DFT results

At the M11 level, BaSrPbS4 (P21/m) shows a median energy of the optical transitions of 11.43 eV.